compound & case & functional & remark & E$_{pass}$ (N$_{2}$ and O$_{2}$ molecular references, < 0 if exothermic) at E$_{F}$ = E$_{midgap}$ of amorphous In$_{2}$O$_{3}$ [eV] \\
\hline
O vacancy with 2 N in place of 2 O beside it near the interface of amorphous HfO$_{2}$ on amorphous In$_{2}$O$_{3}$ & within non-crystalline In$_{2}$O$_{3}$, 1.3 Å from interface no. 1 & HISS & one site in one model; a nearby site is lower; a lower state of another sort isn't counted; a lower structure may be missing; the defect moves or rebonds away from this site; an unsure charge correction; not checked against measurements & 4.69 \\